{"compound": "Ti3Co5", "space_group": "Cmmm", "method": "PBEsol+DMFT at 600 K with a fixed double counting, paramagnetic", "paramagnet's gap by DMFT [eV]": 0.0, "mass enhancement by DMFT": 2.00, "electronic heat capacity coefficient γ by DMFT, per formula unit [mJ/(mol K²)]": 52.0, "largest instantaneous local moment along one axis by DMFT [μB]": 1.61, "paramagnet's largest lasting local moment along one axis by DMFT [μB]": 0.91}